Calculations on MgSr2H6 (space group P-3m1, #164) (ε_[11-20] = -1%, uniaxial) with GGA-PBEsol yield an energy relative to the unstrained cell of 0.395 meV/atom and a uniaxial stress, positive in tension of -0.953 GPa.
Calculations on Zr4VC4 (space group I4/m) with PET-OMat-S (machine-learned potential) (remark: without LO-TO splitting) yield a highest zone-center phonon of 673 cm-1.
Calculations on COS (space group R3m) (at 2 GPa) with HSE06+D3 yield a calculated smallest direct gap of 6.014 eV.
With LAK, we obtain for Zr3Sb4 (space group I4/mmm, #139) (remark: doubtful: it includes the strain energy of another functional's geometry) a formation energy of -0.5 eV/atom.